DFT results

- hydroxylated monoclinic ZrO2(-111), with 4.5 bridging OH per nm², surface Zr atom (bonded to 6 O, and to O of the adsorbate; 1.7 Å below the adsorbate-free surface's top heavy atom) beside reacted CF3COOH (split into C2F3O2 (on Zr) and H (on O)), coverage 0.75 per nm²: PBEsol ΔSCF on r2SCAN+rVV10 geometries (remark: its lab check passed, but had no case like this; other products may be lower; less sure for a transition metal in a compound) Zr 3d5/2 core-level shift with respect to the substrate line 0.19 eV